Computed values

r2SCAN predicts that a Ga atom (bonded to 4 O; to 5 O without the defect; 2.29 Å from the defect) at an O vacancy (charge +2; the missing O was bonded to 1 In, 1 Ga and 1 Zn; nearest metals In at 2.1 Å, Ga at 2.3 Å, Zn at 2.4 Å, In at 3.0 Å and In at 3.4 Å) in InGaZnO4 in the amorphous phase (remark: not checked against measurements; a learned potential made the glass; without the cell's charged background, about 0.2 eV higher per unit of positive charge; with the core hole its sign may differ) has an initial-state Ga 1s binding-energy shift (relative to its element's mean in the defect-free film) of 0.53 eV and an initial-state Ga 1s binding-energy shift (relative to the same atom without the defect) of 0.42 eV.